Q: What does PET-OMat-S (machine-learned potential) give for GdSbO4 (P2/c)?
A: The shear modulus (Hill average) is 64.03 GPa, the Young's modulus (Hill average) is 161.3 GPa, the Poisson's ratio (Hill average) is 0.259, the longitudinal speed of sound in a polycrystal is 5.266 km/s, the transverse speed of sound in a polycrystal is 3.002 km/s and the elastic Debye temperature is 418.6 K.

Q: What does DFT-r2SCAN give for ordered SnSe₀.₆₂₅S₀.₁₂₅Te₀.₂₅ (F222)?
A: The density is 6.002 g/cm³, the mean distance to the nearest neighbour is 2.992 Å, the lattice constant a is 8.569 Å, the lattice constant b is 12.18 Å, the lattice constant c is 17.31 Å and the mean distance from the Sn site to its 6 nearest neighbours is 3.046 Å.

Q: What does DFT-HSE06 give for IrZnF₆ (R-3)?
A: The calculated band gap is 2.1 eV.

Q: What does DFT-r2SCAN give for ScSeS (P-1)?
A: The lattice constant a is 3.890 Å, the lattice constant b is 5.147 Å, the lattice constant c is 6.977 Å, the density is 4.037 g/cm³ and the mean distance to the nearest neighbour is 2.483 Å.